formula; space group; case; theory; work function Φ [eV]; experiment
ZrVP; Pnma; (103) surface; r2SCAN meta-GGA; 3.96; -
CsPd₃Te₂(01-12) slab; P-3m1; -; r2SCAN+rVV10; 4.09; -
Na₂Y₃Au₄(0 0 1) slab; I4/mmm; -; r2SCAN+rVV10; 2.60; -
ReAl₁₂(3 1 0) slab; Im-3; -; r2SCAN meta-GGA; 4.28; -
LiPdIn₂(1 1 0) slab; Fm-3m; -; r2SCAN+rVV10; 3.85; -
cubic LaH₂(1 1 0) slab; -; -; r2SCAN+rVV10; 1.75; -
AcRhN(1 1 0) slab; P4/mmm; -; r2SCAN meta-GGA; 2.72; -
TlSn₂As₂(01-15) slab; R-3m; -; r2SCAN+rVV10; 4.45; -
BaLaRh₂Si₂(0 0 1) slab; Pmma; -; r2SCAN+rVV10; 2.55; -
La2Sc2Ru3H2; I4/mmm; (001) surface; r2SCAN meta-GGA; 2.77; -
Zr₂ReNi(1 1 1) slab; Fm-3m; -; r2SCAN+rVV10; 3.54; -
B2 ScIr; Pm-3m; (211) surface; DFT (PBE); 3.54; -
VTc(1 1 0) slab; Pm-3m; -; DFT (PBE); 4.65; -
hexagonal close-packed Pb(0001) slab; -; -; DFT (PBE); 3.81; Pb (Fm-3m): work function 4 eV (value at 0 K)
BaCu₄As₂(10-14) slab; R-3m; -; r2SCAN meta-GGA; 3.49; -
Ta2CS; P63/mmc; (0001) surface; r2SCAN+rVV10; 5.25; -